Calculations on the reaction O-H* + SiMe3Cl + NMe3 → O-SiMe3* + NMe3·HCl (first ligand exchange) on α-cristobalite SiO2(101) surface with a single-silanol density of 4.9 nm⁻² (1.63 nm² cell) with r²SCAN+rVV10 (remark: the relay never takes the proton) yield a Bader charge of the reacting O atom at the transition state of -1.53 e, a Bader charge of the reacting H atom at the transition state of 0.64 e, a Bader charge of the reacting Si atom at the transition state of 2.90 e, a Bader charge of the reacting Cl atom at the transition state of -0.72 e and a Bader charge of the reacting N atom at the transition state of -1.06 e.
Calculations on the reaction OH* + aniline → NHPh* + H2O on HfO2(-111) (monoclinic, hydroxylated, terminal OH 2.3/nm², bridging OH 2.3/nm²) (1.31 nm² cell) with r²SCAN+rVV10 (remark: an unconfirmed saddle) yield a Bader charge of the reacting O atom at the transition state of -1.25 e, a Bader charge of the reacting N atom at the transition state of -1.28 e and a Bader charge of the reacting H atom at the transition state of 0.63 e.
With r²SCAN+rVV10, we obtain for the reaction [C5H7O2]* + Mo(cht)(CO)3 → [C5H7O2]Mo(cht)(CO)2* + CO (Mo(cht)(CO)3 = tricarbonyl(cycloheptatriene)molybdenum) at a full inhibitor layer of acetylacetone (enol) (bound by Hacac + OH* → C5H7O2* + H2O; 3.6 per nm²), less one molecule per cell, on amorphous Al2O3 with 7.2 OH per nm² (1.11 nm² cell) (remark: one patch of a glass that a learned potential made; the slab has a lower form) a Bader charge of the reacting O atom at the transition state of -1.23 e, a Bader charge of the reacting Mo atom at the transition state of 1.44 e and a Bader charge of the reacting C atom at the transition state of 1.08 e.